DFT results

## calcium vanadium oxide CaV4O9 (space group P4/n, no. 85)
r²SCAN+U results
formation energy: -2.7 eV/atom

## Mg-Ti-Fe compound MgTi16Fe15 (space group Fm-3m, no. 225), isolated Mg impurity
r²SCAN results
remark: with the Mg on Ti
dopant solution energy: 1.13 eV
enthalpy of solution of the dopant at saturation: 1.13 eV
solute misfit volume ΔV: 0.5 Å^3
solute-vacancy binding energy: -0.10 eV

## barium palladium germanide Ba2Pd2Ge (space group Fdd2, no. 43)
r²SCAN results
formation energy: -0.7 eV/atom

## icosahedral boron arsenide (B6As), (20-25) slab
r²SCAN results
specific surface energy: 3.0 J m-2

## hafnium titanium oxide Hf2TiO6 (space group P4_2/mnm, no. 136)
r²SCAN results
cell volume per atom: 12 Å³/atom

## BrCl4Nb (space group P-1, no. 2), (0 1 -1) slab
r²SCAN+rVV10 results
specific surface energy: 0.1 J m-2

## Sm2S3 (space group Pnma)
HSE06+D3 results
remark: 4f levels left out
computed minimum vertical gap between the valence and conduction bands: 1.36 eV
computed energy gap including spin-orbit interaction: 1.29 eV
observed: band gap = 1.71 eV (orthorhombic)

## inverse perovskite Ca3NTl
r²SCAN results
cell volume per atom: 24 Å³/atom

## praseodymium molybdenum oxide Pr2Mo4O15 (space group P-1, no. 2)
HSE results
cell volume per atom: 16 Å³/atom

## HgCd3 (space group P63/mmc)
r²SCAN+rVV10 results
magnetic moment per atom: 0.0 μB per atom

## Cr7Mg16N24S (space group Pm, no. 6)
r²SCAN results
cell volume per atom: 12 Å³/atom

## ruthenium indium aluminum antimonide RuIn3Al8Sb12 (space group P1, no. 1)
r²SCAN+rVV10 results
cell volume per atom: 30 Å³/atom

## L21 Fe2MnSi
r²SCAN results
shear modulus: 138 GPa
elastic modulus (E): 344 GPa

## barium tantalum oxide BaTa6O16 (space group Amm2, no. 38)
mBJ results
computed TB-mBJ direct–fundamental bandgap difference ΔE_g: 0.62 eV

## FeRu16Si15 (space group Fm-3m)
r²SCAN results
cell volume per atom: 12 Å³/atom

## ordered Cd0.5Zn0.5Te (space group I-42d, no. 122), (1 1 0) slab
r²SCAN results
ionization potential (IP): 5.5 eV